{"compound": "Ge3Rb2Te5", "space_group": "C2/m", "method": "DFT-PBEsol", "compression modulus [GPa]": 19}
{"compound": "AsSc2Se", "space_group": "Pmmn", "method": "DFT-HSE06", "density of states within about 0.2 eV of the Fermi energy [states/eV per atom]": 0.280, "Hill-averaged shear modulus G_H [GPa]": 59.59, "E_Hill [GPa]": 146.2, "Poisson's ratio (Hill)": 0.226, "longitudinal wave velocity of the polycrystalline aggregate [km/s]": 5.816, "shear sound speed (polycrystalline) [km/s]": 3.459}
{"compound": "nickel tungstate", "space_group": "P2/c", "method": "WC", "calculated band-gap energy [eV]": 0.47, "experiment": "band gap = 2.97 eV (wolframite)"}
{"compound": "Pb2SrTe3", "space_group": "P-3m1", "method": "DFT-HSE06", "calculated minimum direct energy gap [eV]": 1.733, "Hill-averaged shear modulus G_H [GPa]": 23.57, "E_Hill [GPa]": 58.95, "single-crystal elastic constant C11 [GPa]": 68.83, "single-crystal elastic constant C12 [GPa]": 18.76, "single-crystal elastic constant C13 [GPa]": 29.93}
{"compound": "As2In4PSb", "space_group": "I-4", "method": "PET-OMAD-S (machine-learned potential)", "compression modulus [GPa]": 53}
{"compound": "Ag2Cu2GaInSc2", "space_group": "P-4m2", "method": "PET-MAD-S 1.6 (machine-learned potential)", "E_form [eV/atom]": -0.31}
{"compound": "CrSe4Te2W2", "space_group": "P3m1", "method": "DFT-HSE06", "calculated band-gap energy [eV]": 1.20}
{"compound": "Ge2SnS3", "space_group": "P-3m1", "method": "DFT (LDA)", "remark": "without LO-TO splitting", "highest Γ-point phonon frequency [1/cm]": 258}
{"compound": "Zr2WSi2", "space_group": "P4/mbm", "system": "+1.6% biaxial strain in the (001) plane", "method": "rev-vdW-DF2", "volume [Å3/atom]": 17.3}
{"compound": "orthorhombic CoMnSi", "space_group": "Pnma", "system": "-1% uniaxial strain along [010]", "method": "MACE-MPA-0 (machine-learned potential)", "elastic strain energy [meV per atom]": 0.404, "uniaxial stress (+ tensile, − compressive) [GPa]": -1.064}
{"compound": "IrPdPt2Si4", "space_group": "Pm", "method": "DFT (LDA)", "volume [Å3/atom]": 14.4}
{"compound": "Re5Sc", "space_group": "C2/m", "method": "DFT-PBEsol", "volume [Å3/atom]": 15.1}
{"compound": "NiSeTl", "space_group": "C2/m", "method": "DFT-r2SCAN", "lattice constant a [Å]": 12.66, "cell length b [Å]": 3.558, "c-axis lattice parameter [Å]": 5.990, "density [g/cm3]": 8.430, "average nearest-neighbour interatomic distance [Å]": 2.459, "lattice angle β of the conventional cell [degrees]": 92.75}
{"compound": "CrGaPt6", "space_group": "P4/mmm", "method": "DFT-r2SCAN", "volume [Å3/atom]": 14.9}
{"compound": "AlCuIrNb", "space_group": "P42/mmc", "method": "DFT-PBEsol", "density of states within about 0.2 eV of the Fermi energy [states/eV per atom]": 0.548}
{"compound": "Cd8SeTe7", "space_group": "Pmm2", "method": "DFT-PBEsol", "minimum optical phonon frequency ω_min at the Γ point (imaginary modes negative) [1/cm]": 27.60}
{"compound": "C7H4NiO2S7", "space_group": "C2/c", "system": "at 2 GPa", "method": "MACE-MPA-0+D3(BJ) (machine-learned potential)", "remark": "without LO-TO splitting", "highest Γ-point phonon frequency [1/cm]": 3137}
{"compound": "Pd2PtZn6", "space_group": "C2/m", "system": "-1.5% biaxial strain in the (001) plane", "method": "DFT (LDA)", "density of states within about 0.2 eV of the Fermi energy [states/eV per atom]": 0.264}
{"compound": "AlMgScTe4", "space_group": "I-4", "system": "+1% uniaxial strain along [110]", "method": "DFT-r2SCAN", "elastic strain energy [meV per atom]": 0.381, "uniaxial stress (+ tensile, − compressive) [GPa]": 0.360}
{"compound": "C10H6Br2AuI4N2", "space_group": "P-1", "method": "HSE06+D3(BJ)", "E_form [eV/atom]": 0.03}
{"compound": "Cu4MgP2", "space_group": "R-3m", "system": "+1% uniaxial strain along [11-20]", "method": "DFT-r2SCAN", "volume [Å3/atom]": 13.7}
{"compound": "Ga2STe", "space_group": "P-3m1", "method": "MACE-MPA-0+D3(BJ) (machine-learned potential)", "volume [Å3/atom]": 25.8}
{"compound": "AlB5N6", "space_group": "P3m1", "system": "at 6 GPa", "method": "GFN1-xTB (tight binding)", "volume [Å3/atom]": 6.6}
{"compound": "Ba2CdSrTe4", "space_group": "Cmmm", "method": "PET-OMat-S (machine-learned potential)", "volume [Å3/atom]": 40.3}
{"compound": "HgSSeZn", "space_group": "P3m1", "system": "-4.5% biaxial strain in the (10-10) plane", "method": "DFT-HSE06", "m_e* [m_e]": 0.11}
{"compound": "Cu2Se4SiSr", "space_group": "I222", "method": "MACE-MPA-0 (machine-learned potential)", "E_form [eV/atom]": -0.73}
{"compound": "Rh5Ni", "space_group": "Cmmm", "system": "on the lattice of Rh5Pt", "method": "DFT-r2SCAN", "compression modulus [GPa]": 200}
{"compound": "ClINi2S2", "space_group": "Pmm2", "method": "SCAN+rVV10", "density of states within about 0.2 eV of the Fermi energy [states/eV per atom]": 0.643}
{"compound": "N2OZr2", "space_group": "I4/mmm", "method": "DFT (LDA)", "remark": "doubtful", "m_e* [m_e]": 0.32}
{"compound": "MnNi2", "space_group": "P21/m", "system": "+3% uniaxial strain along [100], other dimensions held", "method": "DFT-r2SCAN", "calculated band-gap energy [eV]": 0.00}
{"compound": "Ruddlesden-Popper strontium orthotitanate", "method": "DFT-HSE06", "remark": "doubtful", "m_e* [m_e]": 0.61}
{"compound": "Mg3Au4Ga", "space_group": "P4/mmm", "method": "DFT-r2SCAN", "density of states within about 0.2 eV of the Fermi energy [states/eV per atom]": 0.268}